Computed values

Within r2SCAN meta-GGA, a (102) slab of copper aluminum sulfide (CuAlS₂) [P4̄2c] is found to have a surface energy γ of 0.74 J/m².
A (101) slab of BaSnP₂S₆ [P2₁] was studied in r2SCAN meta-GGA, where its surface energy γ equals 0.24 J/m².
A (001) slab of Bi₂As₂O₅S [P1̄] was studied in r²SCAN+D4, where its surface energy γ equals 0.44 J/m².
A (111) slab of barium silver telluride (BaAg₂Te₂) [Pnma] was studied in r²SCAN+rVV10, where its surface energy γ equals 0.60 J/m².